rev-vdW-DF2 predicts that a nanosheet of tetragonal iron telluride in P4/nmm (1 monolayer) (remark: doubtful: the average over energy may be far from the value at the Fermi level itself, and can even change the other way) has a DOS within ~0.2 eV of EF of 0.606 states/eV per atom.

PBEsol gives V substituting for W in C15 HfW2 in Fd-3m (1 in 16) a DOS within ~0.4 eV of EF of 0.497 states/eV per atom.

r2SCAN predicts that YSc4AlN6 in C2/m has an electron effective mass m* of 0.30 m0.

TPSS gives the (100) surface of monoclinic InGaO3 (thickness t = 12.7 Å) (remark: doubtful: it includes the strain energy of another functional's geometry) a specific surface energy of 0.4 J/m^2.

rev-vdW-DF2 gives a nanosheet of GeSb2Se4 in R3m (2L) (remark: doubtful) an average layer-to-layer distance of 13.19 angstrom.

PBEsol gives the (0001) surface of SiGe in P63/mmc (12.8 Å film, hydrogen-capped) a centre-to-centre vertical distance between the film's highest and lowest atoms other than hydrogen of 10.30 angstrom and a minimum interatomic distance excluding H atoms of 2.342 angstrom.

PBE gives the (111) surface of L12 WCo3 (thickness t = 8.3 Å) a specific surface energy of 2.6 J/m^2.

r2SCAN gives the (11-20) surface of Hg2SeTe in R3m (thickness t = 6.9 Å) a CBM depth below vacuum of 4.4 eV.

r2SCAN gives the point defect In(Zn) (site 1 of 2) in 4H-zinc sulfide (6.25% In-doped) (remark: doubtful: the moment doesn't fit the electron count, so bands are partly filled on this k-mesh) a total spin magnetic moment of the cell of 0.781 μB and a largest local spin magnetic moment μ_spin of 0.212 μB.

PET-OMat-S+D3(BJ) (machine-learned potential) predicts that InGaSeS in P3m1 has an alloy formation enthalpy from the P-6m2 parent compounds In2SeS and Ga2SeS of 28.66 meV atom⁻¹.

PBE0@PBE gives the (100) surface of AlGa2P3 in Cmc21 (thickness t = 17.5 Å) a calculated lowest direct bandgap of 3.059 eV.

PBEsol predicts that the point defect La(Y) in hcp yttrium (1/36 substitution) has a DOS within ~0.4 eV of EF of 1.644 states/eV per atom.

r2SCAN gives the (100) surface of BaZrO3 (barium zirconate) in I4/mcm (thickness t = 9.0 Å) a CBM depth below vacuum of 2.0 eV.

PBE0 predicts that In2Al2AsSb3 in Pm has a calculated largest eigenvalue gap in the neighborhood of the Fermi level of 1.698 eV and a calculated HOMO-LUMO gap of 1.698 eV.

PBEsol predicts that Hf substituting for Zr (next to 3 N) in Zr4Al2CN in P-3m1 (1 in 16) has a lattice constant a of 3.259 angstrom, a lattice parameter c of 14.35 angstrom, an average distance from the dopant site to its 3 nearest neighbors of 2.210 angstrom and a volume change per atom of -0.304 %.

r2SCAN+D3(BJ) gives Hg substituting for Ag (9-fold site) in RbAg4In6 in P-6m2 (8.33% Hg) a DOS within ~0.4 eV of EF of 0.328 states/eV per atom.